Pb7S2Se2Te3 [P-1, No. 2] by DFT (PBEsol) (remark: doubtful: it relaxed to a cell whose proportions differ from the given one's by over 8%) → lowest optical phonon frequency at Γ (imaginary shown as negative) 15.28 1/cm
Nb5Ru6Pt [Immm, No. 71] by PET-OMAD-S (machine-learned potential) → lowest optical phonon frequency at Γ (imaginary shown as negative) 70.24 1/cm
Rb2ZrCl4Br2 [I4/m, No. 87] by DFT (PBEsol) → lowest optical phonon frequency at Γ (imaginary shown as negative) 32.23 1/cm, mean electronic dielectric constant ε∞ 3.210, static refractive index n(0) averaged over directions 1.792, extraordinary minus ordinary refractive index 0.054
Hf6Fe5Co [Immm, No. 71] by DFT (r2SCAN) → lowest optical phonon frequency at Γ (imaginary shown as negative) 85.57 1/cm
CsGaP [Immm, No. 71] by DFT (PBEsol) → lowest optical phonon frequency at Γ (imaginary shown as negative) 42.01 1/cm
Ca2MgS3 [Immm, No. 71] by PET-OMat-S+D3(BJ) (machine-learned potential) → lowest optical phonon frequency at Γ (imaginary shown as negative) 111.4 1/cm
Al4PAsSb2 [Cm, No. 8] by MACE-MPA-0 (machine-learned potential) → lowest optical phonon frequency at Γ (imaginary shown as negative) 61.69 1/cm
Y5PtAu4 [P4/mmm, No. 123] by DFT (PBEsol) → lowest optical phonon frequency at Γ (imaginary shown as negative) 32.77 1/cm